Within B2GP-PLYP-D3(BJ)//ωB97X-D3(BJ), cleavage of the In(NH₂)–NH₂ bond in gas-phase In(NH₂)₂ (remark: not checked against measurements) is found to have a bond dissociation energy D_0 of 1.13 eV.
Within B2GP-PLYP-D3(BJ)//ωB97X-D3(BJ), the gas-phase dissociation WH2F → WHF + H (remark: not checked against measurements) is found to have a bond dissociation energy D_0 of 3.00 eV.
the gas-phase dissociation Mo(NtBu)2 → Mo(NtBu) + NtBu was studied in ωB97M-V//ωB97X-D3(BJ) (remark: not checked against measurements; a ground state's spin is unsure), where its bond dissociation energy D_0 equals 4.54 eV.
Within PBE0-D3(BJ)//ωB97X-D3(BJ), the gas-phase dissociation Hf(NMe2)2(OH)2 → Hf(NMe2)(OH)2 + NMe2 (remark: not checked against measurements) is found to have a bond dissociation energy D_0 of 3.80 eV.